We ran PBEsol on Au in Fm-3m and found that its cohesive energy (E_coh) is 3.73 eV atom⁻¹. In the lab, Au (Fm-3m) shows a cohesive energy of 3.8 eV per atom (heat of sublimation).
We ran RPBE on hexagonal titanium in P63/mmc and found that its cohesive energy (E_coh) is 4.81 eV atom⁻¹. Experiment gives Ti (α (hcp), P63/mmc) a cohesive energy of 4.85 eV per atom.
We ran rev-vdW-DF2 on hexagonal osmium in P63/mmc and found that its cohesive energy (E_coh) is 8.71 eV atom⁻¹. Measurements on it find a cohesive energy of 788.3 kJ/mol (enthalpy of atomisation).